Computed values

hexagonal YO3H3, F-for-O substitution, at the chemical potential limit most favorable to the defect
functional: r²SCAN with HSE06 band edges
formation energy with Fermi level in mid gap: 0.78 eV

cubic InBa2SbO6(110) slab (No. 225), terminated by 2 O, with Ba2InSbO2 beneath
functional: r²SCAN
surface energy: 1.49 J/m2